Simulation summary

Compound, Symmetry, System, Method, Remark, Result
TaV7O, I-4m2, (310) surface, PBEsol, perhaps lowered by a distortion, surface energy per unit area 3.1 J/m2
NaLi2BaYCd2Sb4, #11, temperature: 300, "derived from AMSET without the carriers' screening of phonons (r2SCAN's bands fitted to HSE06's, with spin-orbit coupling), and from the phonons' Boltzmann equation (r2SCAN)", -, maximum n-type thermoelectric figure of merit at 600 K (κL scaled from 300 K) 0.9
Sc2SbBr2, #164, "wavelength: 555, thickness: 200", "PBEsol, from the optical spectrum", -, free-carrier plasma energy 2.90 eV
HfVF6, #225, -, r2SCAN, the magnetic order is undecided, max. atomic moment 2.25 μ_B; saturation magnetisation μ_0M_s 0.26 T
La2Zn17, #166, -, r2SCAN, -, shear elastic modulus 59 GPa; tensile modulus 145 GPa
Zr3Nb2WC6, #12, -, r2SCAN, -, mean atomic volume 12 Å3/atom
YHfZrPt2AuSb4, I212121, -, r2SCAN with independent particles and HSE06's gap, -, difference in optical absorption threshold between polarizations 0.12 eV; electronic contribution to the relative permittivity at the independent-particle level 24.22; photovoltaic efficiency limit for an absorber thickness of 30 nm 16.6 %; optical absorption coefficient α at 589 nm 63.56 per μm
KAgTa2Si4O14, #4, -, r2SCAN, -, formation enthalpy -2.8 eV per atom